## FePtSi2 (Pmn21)
DFT (r2SCAN) results
remark: not an altermagnet
transport spin polarization for the optimal current direction: 0.00 %
maximum altermagnetic spin splitting: 0.00 eV
average altermagnetic spin splitting: 0.000 eV